| Crystal | Symmetry | System | Functional | Remark | Result |
|---|---|---|---|---|---|
| trigonal Ni₂LaBaAs₂ | P3̄m1 | lead atom occupying an arsenic lattice site, substitution level 1/8 | DFT (r2SCAN) | - | energy of substitution 2.2 eV |
| tetragonal PbTiO3 | P4mm | Cr substituting for Ti, 1 in 8 | DFT (r2SCAN) | doubtful | energy of substitution 4.3 eV |
| trigonal Al₆CuAgNi₂ | P3m1 | - | MACE-MPA-0 (machine-learned potential) | without LO-TO splitting | highest optical phonon frequency at Γ 346 1/cm |
| VCuAl | - | (001) film, about 8 Å thick | DFT (PBEsol) | - | density of states within about 0.2 eV of the Fermi energy 0.596 states/eV per atom |